First-principles data

Task: estimate the OFR2 result for tetragonal Zr5MoCu2 (space group #139).
Answer: computed energy band gap 0.00 eV